MgZn₂N₂ (Pmma)
functional: HSE06
magnetization M: 0.00 μB/atom

Sr₂PH (P2₁/c)
functional: r²SCAN+rVV10
magnetization M: 0.00 μB/atom

ordered Cd₀.₅Zn₁.₅Ni₂PdPtO₈ (C2)
functional: r²SCAN+U
incompressibility: 179 GPa

BaTaO₃ (Pm3̄m), (111) surface
functional: r2SCAN
electron work function: 2.44 eV

AuVO₃ (Imma), (100) surface
functional: r2SCAN
surface energy: 0.15 J/m²

CoGaO3 (C2/m), no spin
functional: r²SCAN+U
atomic volume: 9.8 Å³/atom

Y2Cd14Ga3 (R-3m)
functional: PBEsol
incompressibility: 66 GPa

Co3Ge3Si4 (Im-3m)
functional: r²SCAN with spin-orbit coupling
r²SCAN bandgap Eg with SOC: 0.00 eV

diindium triselenide (Cm)
functional: optB86b-vdW
magnetization M: 0.00 μB/atom

ordered Ta₀.₅Nb₂.₅Ga (P4̄m2)
functional: r2SCAN
enthalpy of formation: -0.22 eV atom⁻¹

Nb₆AuIn (Pmna)
functional: r2SCAN
magnetization M: 0.00 μB/atom

Li2NiHfO4 (P2/c)
functional: r²SCAN+U
largest atomic magnetic moment: 1.70 Bohr magnetons
volume magnetization μ0M: 0.00 T
energy change from FM to the most stable non-FM ordering: -3 meV per magnetic atom